Simulation summary

1. amorphous InGaZnO4 (cooled at 3 K/ps), O atom (bonded to 1 Ga and 2 Zn at 1.83 to 1.95 Å) (the higher in coupling of 2 such), defect-free, quenched sample 2: r2SCAN with semicore states (remark: such values missed their lab check; a learned potential made the glass) ¹⁷O C_Q 4.90 MHz